First-principles data

MACE-MPA-0 (machine-learned potential) predicts that Mg5Pd (P4/mmm) has a softest optical mode frequency at q = 0 (negative if unstable) of 82.22 cm-1.
GGA-PBEsol gives Rb2LiYCl6 (Fm-3m) a softest optical mode frequency at q = 0 (negative if unstable) of -35.41 cm-1.
GGA-PBEsol predicts that SnSi7C8 (P-4m2) has a softest optical mode frequency at q = 0 (negative if unstable) of 108.3 cm-1.
GGA-PBEsol predicts that Y2CuO2 (I4/mmm) has a softest optical mode frequency at q = 0 (negative if unstable) of 67.98 cm-1.
GGA-PBEsol predicts that lithium platinate (Li2PtO3) (C2/m) ([100] axis strained uniaxially by +0.75%) has a softest optical mode frequency at q = 0 (negative if unstable) of 136.0 cm-1, an ε∞ (isotropic average) of 5.478 and an isotropically averaged refractive index n(λ → ∞) of 2.340.
PET-MAD-S 1.6+D3(BJ) (machine-learned potential) gives kawazulite (Bi2Te2Se) a softest optical mode frequency at q = 0 (negative if unstable) of 36.98 cm-1.
MACE-MPA-0 (machine-learned potential) gives BaPdGe3 (I4mm) (at 0.5 GPa) a softest optical mode frequency at q = 0 (negative if unstable) of 84.40 cm-1.
r2SCAN+D3(BJ) predicts that Rb2ZrCl6 (R-3) has a softest optical mode frequency at q = 0 (negative if unstable) of 23.99 cm-1.